{"formula": "Rb3Np2S7", "sg": "Cmmm", "xc": "r²SCAN+rVV10", "states at the Fermi level [per eV per atom]": 0.16}
{"formula": "rock-salt VC", "sg": "Fm-3m", "xc": "r2SCAN", "states at the Fermi level [per eV per atom]": 0.54}
{"formula": "ordered NbTe1.5Se0.5", "sg": "P-6m2", "xc": "r²SCAN+rVV10", "states at the Fermi level [per eV per atom]": 0.40}
{"formula": "Mg5TaIr6", "sg": "Immm", "xc": "r2SCAN", "states at the Fermi level [per eV per atom]": 0.33}
{"formula": "Pd2Au6Al", "sg": "C2/m", "xc": "r2SCAN", "states at the Fermi level [per eV per atom]": 0.31}
{"formula": "CaMgZn11", "sg": "C2/m", "xc": "r2SCAN", "states at the Fermi level [per eV per atom]": 0.27}
{"formula": "HfZrIrCu", "sg": "F-43m", "xc": "r2SCAN", "states at the Fermi level [per eV per atom]": 0.71}
{"formula": "C15 LaIr2", "xc": "r2SCAN", "states at the Fermi level [per eV per atom]": 0.31}
{"formula": "Hf13S24", "sg": "P-1", "xc": "r2SCAN", "states at the Fermi level [per eV per atom]": 0.30}
{"formula": "LaSc2Pd9", "sg": "P4/mmm", "xc": "r2SCAN", "states at the Fermi level [per eV per atom]": 0.41}
{"formula": "Sc8Ag2Al", "sg": "C2/m", "xc": "r2SCAN", "states at the Fermi level [per eV per atom]": 1.21}
{"formula": "Al", "sg": "Pm-3n", "xc": "r2SCAN", "states at the Fermi level [per eV per atom]": 0.41}
{"formula": "CuZrVS4", "sg": "Imma", "xc": "r2SCAN", "states at the Fermi level [per eV per atom]": 0.32}
{"formula": "Ni3Pt2Cu", "sg": "C2/m", "xc": "r2SCAN", "states at the Fermi level [per eV per atom]": 0.99}
{"formula": "ordered IrSn0.25Si0.75", "sg": "Pm", "xc": "r2SCAN", "states at the Fermi level [per eV per atom]": 0.48}
{"formula": "CoZnGe", "sg": "P42/mmc", "xc": "r2SCAN", "states at the Fermi level [per eV per atom]": 0.53}
{"formula": "Mg13Fe", "sg": "C2/m", "xc": "r2SCAN", "states at the Fermi level [per eV per atom]": 0.40}
{"formula": "TiV2S4", "sg": "C2/m", "xc": "r2SCAN", "states at the Fermi level [per eV per atom]": 0.20}
{"formula": "Ni5Rh2Zn", "sg": "Fmmm", "xc": "r2SCAN", "states at the Fermi level [per eV per atom]": 0.70}
{"formula": "Y2Rh6B", "sg": "Fm-3m", "xc": "r2SCAN", "states at the Fermi level [per eV per atom]": 0.65}
{"formula": "ScRu3Ga4", "sg": "Pmma", "xc": "r2SCAN", "states at the Fermi level [per eV per atom]": 0.40}
{"formula": "W2Rh5Pt5", "sg": "C2/m", "xc": "r2SCAN", "states at the Fermi level [per eV per atom]": 0.79}
{"formula": "Ca4CuAu", "sg": "C2/c", "xc": "r2SCAN", "states at the Fermi level [per eV per atom]": 0.69}
{"formula": "Ag5Br6", "sg": "C2/m", "xc": "r²SCAN+rVV10", "states at the Fermi level [per eV per atom]": 0.37}